Computed values

trigonal Re2 Ta1 in P-3m1 | DFT-PBEsol | Debye temperature ΘD from the average sound velocity 357.9 K